First-principles data

When MgZn3S2Se2 [P3m1, trigonal] (uniaxial strain ∥ [1-100]: +3%, transverse dimensions constant) is calculated with PBEsol, the hole mass (harmonic mean over directions) is 0.403 m_e, the energy relative to the unstrained cell is 5.590 meV/atom and the uniaxial stress, positive in tension is 2.879 GPa.
When cubic calcium titanium oxide is calculated with rSCAN, the hole mass (harmonic mean over directions) is 1.165 m_e.
When Tl2FBr [P4/mmm] is calculated with r²SCAN+rVV10, the hole mass (harmonic mean over directions) is 0.320 m_e.
We ran PBE on Ca2WMoO8 [C2] (remark: doubtful) and found that its hole mass (harmonic mean over directions) is 3.617 m_e.
We ran AM05 on ordered ZnS0.5Se0.5 [P-4m2, tetragonal] and found that its hole mass (harmonic mean over directions) is 0.323 m_e, its shear modulus (Hill average) is 28.06 GPa, its Young's modulus (Hill average) is 75.20 GPa, its elastic constant C33 is 103.8 GPa and its elastic constant C44 is 38.90 GPa.
We ran PBEsol on ordered W0.5Mo0.5Te2 [P-3m1, trigonal] (-0.8% biaxial strain parallel to (0001)) and found that its hole mass (harmonic mean over directions) is 0.571 m_e.
We ran PBEsol on Ga2AlN3 [P6_3mc, hexagonal] and found that its hole mass (harmonic mean over directions) is 0.583 m_e.
We ran PBEsol on R-niobia and found that its hole mass (harmonic mean over directions) is 1.940 m_e.
We ran GLLB-SC on ordered AlP0.75As0.25 [Cm, monoclinic] (uniaxial strain ∥ [010]: -3.6%, transverse dimensions constant) and found that its hole mass (harmonic mean over directions) is 0.366 m_e.
We ran r2SCAN on KBiHf2O6 [Amm2] and found that its hole mass (harmonic mean over directions) is 1.751 m_e.
When polar orthorhombic hafnium dioxide [Pca2_1, orthorhombic] (+1% biaxial strain parallel to (001)) is calculated with LDA, the hole mass (harmonic mean over directions) is 1.820 m_e.
We ran rev-vdW-DF2 on Ge8SSe3Te4 [Pm, monoclinic] and found that its hole mass (harmonic mean over directions) is 0.281 m_e.